Calculated properties

## bare anatase TiO2(101), N atom (in C2H6N; bonded to 2 C, and to Ti of the surface) of the adsorbed product of the step Ta(NMe2)5 → Ta(NMe2)4* + NMe2*, coverage 0.86 per nm²
r2SCAN on r2SCAN+rVV10 geometries results
remark: the product may have lower forms
N Bader charge (ground state): -1.20 e
final-state Bader charge of N, including the core-hole charge: -1.18 e
Bader electron gain ΔN of the adsorbate in response to core ionization (overestimates the transferred charge): 0.39

## excess nitrogen atom in a-Ru$_{37}$Ta$_{37}$N$_{26}$, in one cell, at the most stable site, with nearby atoms Ta 1.97, Ta 2.02, Ta 2.04, Ru 2.24, Ru 2.27 Å away
r²SCAN results
remark: a learned potential made the glass
partial charge on nitrogen from Bader analysis: -1.46 e
approx. partial volume V_N: 7.8 Å³
max. displacement u$_{max}$ of the host atoms (reached by Ta): 0.34 Å

## bare β-Si3N4(0001), N atom (bonded to 2 C and Ta, and to Si of the surface; N-C 1.49 to 1.50 Å, N-Ta 2.25 Å, N-surface Si 1.87 Å) of intact adsorbed Ta(NMe2)5, coverage 0.67 per nm²
r2SCAN on r2SCAN+rVV10 geometries results
remark: the surface is metastable, as it has a lower form; at best metastable, as a reacted form is lower
N Bader charge (ground state): -1.45 e
final-state Bader charge of N, including the core-hole charge: -1.30 e
Bader electron gain ΔN of the adsorbate in response to core ionization (overestimates the transferred charge): 0.20

## NH-terminated TiN(111) (1 ML of NH on the sites of the next N layer), surface N atom (bonded to H, and to C of the adsorbate; accepting 2 H bonds from N; 2.0 Å above the adsorbate-free surface's top heavy atom) beside reacted CO2 (turned into CHNO2 (with NH from the slab, on Ti)), coverage 1.08 per nm²
r2SCAN on r2SCAN+rVV10 geometries results
remark: an idealized termination; other products may be lower; the hole is probably overscreened in this small cell
final-state Bader charge of N, including the core-hole charge: -1.23 e